Computed values

DFT (r2SCAN) run on Sr₂Ga₃Ge in Pmm2 finished: reflectance (λ = 450 nm) = 41 %, reflectance (λ = 550 nm) = 49 %, reflectance (λ = 633 nm) = 43 %, reflectance (λ = 650 nm) = 42 %
DFT (r2SCAN) run on K₂PbCr₂O₈ in R-3m finished: EFG tensor eigenvalue Vzz for K = -2.29 ×10²¹ V/m², electric field gradient asymmetry η at the potassium nucleus = 0.00, magnitude of the K quadrupole coupling constant = 3.34 MHz, highest pure quadrupole resonance frequency of potassium = 1.67 MHz, EFG tensor eigenvalue Vzz for Pb = -24.0 ×10²¹ V/m², electric field gradient asymmetry η at the lead nucleus = 0.00
DFT (r2SCAN) run on Ti₁₀BSb₆ in P-31m finished: color coordinate L* = 76, a* coordinate in CIELAB color space = -2, CIELAB b* = 6, colour coordinate C* (CIELAB) = 6
DFT (r2SCAN) run on La2Rh3CuAl4 in P-4m2 finished: unscreened plasma frequency = 4.27 eV, Fermi velocity vF (rms) = 4.41 ×10⁵ m/s, product of electrical resistivity ρ and carrier mean free path λ = 12.5 ×10⁻¹⁶ Ω m², min. plasma freq. = 3.06 eV, ħω_p (max) = 4.75 eV, ρ × λ (best axis) = 9.82 ×10⁻¹⁶ Ω m²
DFT (r2SCAN) run on Zn₂Si₂SbAs₃ in C2 finished: EFG tensor eigenvalue Vzz for Zn = 1.21 ×10²¹ V/m², electric field gradient asymmetry η at the zinc nucleus = 0.44, magnitude of the Zn quadrupole coupling constant = 3.56 MHz, highest pure quadrupole resonance frequency of zinc = 1.03 MHz, EFG tensor eigenvalue Vzz for Si = -0.53 ×10²¹ V/m², electric field gradient asymmetry η at the silicon nucleus = 0.25
DFT (r2SCAN) run on BaGd₂Si₃O₁₀ in P2₁/m finished: density-of-states mass of conduction electrons = 49 m_0, NC (300 K) = 8.6e+21 per cm³, E(next same-spin CB) − E(lowest CB) = 0.00 eV, mh = 6.3 m_0, valence-band density-of-states effective mass = 10 m_0, Nv at 300 K = 8e+20 per cm³
r²SCAN+rVV10 run on K4HgP2 in R-3m finished: ΔEf = -0.5 eV/atom
DFT (r2SCAN) run on Mg₆Pd₅Cu in Immm finished: NN Mg–Pd separation = 2.71 Å, NN Mg–Cu separation = 2.73 Å
DFT (r2SCAN) run on WMo3 in Immm finished: color coordinate L* = 81, a* coordinate in CIELAB color space = 1, CIELAB b* = -1, colour coordinate C* (CIELAB) = 1
hybrid DFT (HSE06) run on Ag(AsF₆)₂ in P-1 finished: calculated min. direct gap = 2.99 eV
DFT (r2SCAN) run on NbVCo in Imma finished: shortest V–V bond length = 2.41 Å, NN V–Co separation = 2.44 Å, NN Nb–V separation = 2.82 Å
DFT (r2SCAN) run on Y₃IrCu₂Al₃ in P-62m finished: wavelength of the reflectance dip = 460 nm, dip reflectivity R_dip = 42 %